Computed values

Crystal & Space group & System & Functional & Remark & Result & measured \\
\hline
PdPo₇O₁₆ & No. 2 & - & r2SCAN meta-GGA & - & thermal-conductivity-weighted median phonon mean free path at 300 K from r2SCAN BTE calculations 11.1 nm; four-phonon contribution to the total scattering rate of heat-carrying phonons at 300 K (BTE, r2SCAN) 9.6 % & - \\
TaMoN (tantalum molybdenum nitride) & No. 129 & - & G0W0 from r2SCAN & - & hot-electron lifetime at 2 eV (G0W0) 13.7 fs; single-shot GW inelastic MFP of excited electrons at 2 eV 5.3 nm; single-shot GW inelastic MFP of excited electrons at 5 eV 1.0 nm; quasihole lifetime at 2 eV from one-shot GW 13.1 fs; inelastic scattering length of holes at 2 eV in the G0W0 approximation 5.0 nm & - \\
Li₄Zn₂P₂S & No. 164 & - & r2SCAN+D4 & - & net magnetization 0.00 Bohr magnetons per atom & - \\
Ca₂PbZr₃O₉ (calcium lead zirconium oxide) & No. 62 & - & r2SCAN meta-GGA & - & ΔEf -3.29 eV/atom & - \\
CuZn₂GaS₄ (copper zinc gallium sulfide) & No. 82 & - & r2SCAN+rVV10 & - & B0 85 GPa & - \\
BaFe₂Ge₂ (barium iron germanide) & No. 139 & - & r2SCAN meta-GGA & - & B0 52 GPa & - \\
La2SiO5 & P21/c & - & HSE06 hybrid DFT & - & computed Eg 6.23 eV & optical gap = 4.94 eV (undoped, indirect Tauc plot, diffuse reflectance) \\
BaTiTeO₆ & No. 26 & (011) surface & r2SCAN+rVV10 & may be polar & surface energy per unit area 1.38 J/m^2 & - \\
RaSnSeS₂ & No. 63 & - & HSE06+D3 & - & net magnetization 0.00 Bohr magnetons per atom & - \\
ScMg3B8 & Fmmm & - & r2SCAN meta-GGA & - & cell volume per atom 9.7 Å³ per atom & - \\
CdAl2SnSb4 & I-4 & - & r2SCAN meta-GGA & - & ΔEf -0.17 eV/atom & - \\
intermetallic Mo₃Re₄Al & No. 229 & - & GGA-PBEsol & - & ΔEf 0.01 eV/atom & - \\
PbMo4Re2Se8 & P-1 & - & r2SCAN+rVV10 & - & B0 75 GPa & - \\
Cs4Sn2Br3Cl9 & Amm2 & - & r2SCAN meta-GGA & - & cell volume per atom 33.3 Å³ per atom & - \\
Li2MgB4 & R-3m & spin-orbit: if heavy & isotropic Eliashberg theory in r2SCAN & - & superconducting Tc within the isotropic approximation to Eliashberg theory 8.8 K & - \\
Li2YAlS4 & I-42m & - & r2SCAN meta-GGA & - & ΔEf -1.67 eV/atom & - \\
MgZnS₂ (magnesium zinc sulfide) & No. 156 & - & HSE06 hybrid DFT & - & computed smallest valence-to-conduction band separation at the same k-point 3.67 eV & - \\
In₃AlO₆ (indium aluminum oxide) & No. 148 & - & r2SCAN meta-GGA & - & κL along a at 300 K (BTE, r2SCAN) 13.62 W/mK; κL along b at 300 K (r2SCAN, phonon BTE) 13.62 W/mK; κL along c at 300 K (r2SCAN-BTE) 11.24 W/mK; thermal-conductivity-weighted median phonon mean free path at 300 K from r2SCAN BTE calculations 129.5 nm; direction-averaged phonon thermal conductivity of the isotopically pure crystal at 300 K from the Boltzmann transport equation with r2SCAN 12.83 W/mK; four-phonon contribution to the total scattering rate of heat-carrying phonons at 300 K (BTE, r2SCAN) 2.7 % & - \\
Mo2NH & I41/amd & - & r2SCAN meta-GGA & - & net magnetization 0.00 Bohr magnetons per atom & - \\
δ′-NbN & P63/mmc & - & r2SCAN meta-GGA & - & ΔEf -1.31 eV/atom & NbN (phase not stated): formation enthalpy = -246.7 kJ/mol (298 K) \\
ScCo₂B₂ (scandium cobalt boride) & No. 44 & - & r2SCAN meta-GGA & - & maximum local magnetic moment 1.48 Bohr magnetons; Js 0.00 T; spin polarization ratio at the Fermi energy (absolute value) 0.00 %; magnetic energy difference ΔE = E_other − EFM (lowest-energy other order) -35 meV per magnetic atom & - \\
NbRhGe & F-43m & temperature: 300, grain: 20 & r2SCAN+rVV10 & - & κL along c at 300 K (r2SCAN-BTE) 36.41 W/mK & - \\
rhombohedral AgBiSe₂ & - & - & r2SCAN+rVV10 & - & rigidity modulus 22 GPa; E 60 GPa & - \\
Sc₂SeS & No. 194 & - & r2SCAN meta-GGA & - & theoretical density 4.35 g/cm^3; E_hull (compound itself excluded from the hull) 90 meV atom⁻¹; cohesive energy of the solid 5.31 eV/atom; D(EF) 0.43 per eV per atom & - \\
Ca3CdCo8O16 & Pm & temperature: 300, mass of: Cd, mass: 40.1 & Boltzmann equation in PET-MAD, on a structure that the potential relaxed and DFT didn't, with Cd's mass set to 40.1 & - & average κL at 300 K (MLIP, BTE, one element's mass modified) 24.05 W/mK; largest principal value of the MLIP-BTE lattice thermal conductivity tensor at 300 K after mass substitution on one element 42.49 W/mK; phonon thermal conductivity κph in the lowest-κ direction at 300 K, from the Boltzmann equation with an ML potential and a modified mass for one element 12.87 W/mK; ratio of maximum to minimum directional lattice thermal conductivity at 300 K from the Boltzmann transport equation with a machine learning potential and a modified atomic mass for one element 3.30; isotopically pure κ_lat at 300 K (orientational average, phonon BTE, machine-learned force field, mass substitution on one element) 24.29 W/mK; mean relative phonon linewidth at 300 K (BTE, machine-learning potential, one element's mass changed) 0.64 % & - \\
ZnGeTeO₆ & No. 149 & - & r2SCAN meta-GGA & - & cell volume per atom 10.6 Å³ per atom & - \\
Li₂GaC₃ (lithium gallium carbide) & No. 164 & - & r2SCAN meta-GGA & - & rigidity modulus 55 GPa; E 134 GPa & - \\
GaAlB₂O₆ & No. 14 & - & r2SCAN meta-GGA & - & computed smallest valence-to-conduction band separation at the same k-point 5.66 eV & - \\
intermetallic LiMg₆Ga₃ & No. 186 & - & GGA-PBEsol & - & ΔEf -0.12 eV/atom & - \\
AlBO3 & P6322 & temperature: 300, grain: 20 & HSE06 hybrid DFT & - & κL,c (300 K, BTE, HSE06) 29.43 W/mK & - \\
In3AsSe3 & Cm & (511) surface & r2SCAN+rVV10 & - & surface energy per unit area 0.59 J/m^2 & - \\
AgZnAuSiTe₄ & No. 82 & temperature: 600, bands: hse06, carriers: holes, doping: 19 & r2SCAN's bands fitted to HSE06's (with spin-orbit coupling) & - & HSE06+SOC band gap of the bands used 0.82 eV & - \\